We ran SevenNet-0 (machine-learned potential) on Ir2ZnAl in P4/mmm and found that its cell volume per atom is 14.1 A^3/atom.